| Compound | Case | Functional | Remark | Result |
|---|---|---|---|---|
| In-Ga-O in the amorphous phase (In:Ga at. ratio 1:5) | Ga atom (bonded to 5 O at 1.81 to 2.27 Å), defect-free, quenched sample 5 | LAK on r2SCAN geometries | such values missed their lab check; a learned potential made the glass | gallium-71 quadrupolar coupling C_Q 23.9 MHz |
| amorphous indium gallium zinc oxide with an atomic ratio of In:Ga:Zn = 1:4:1 | Ga atom (bonded to 4 O; 2.57 Å from the defect) at interstitial H (charge +1; as a hydroxyl; nearest metals Ga at 2.4 Å, Ga at 2.6 Å, In at 2.6 Å, Zn at 2.8 Å and In at 3.3 Å) | r2SCAN | such values missed their lab check; a learned potential made the glass; includes a lasting rearrangement of the glass | gallium-71 quadrupolar coupling C_Q -12.9 MHz; electric field gradient asymmetry parameter 0.76 |